MoW3O12 (space group No. 229) / CHGNet 0.3.0 (machine-learned potential) (remark: doubtful: the cell and its end members may not have kept one structure) / formation energy referenced to the Pm-3m phases of WO3 and MoO3: -4.191 meV/atom
MoW2O9 (space group No. 164) / PBEsol (remark: doubtful: the cell and its end members may not have kept one structure) / formation energy referenced to the Pm-3m phases of WO3 and MoO3: 1.488 meV/atom